PBE predicts that B2 HfRu has a calculated band gap of 0.00 eV.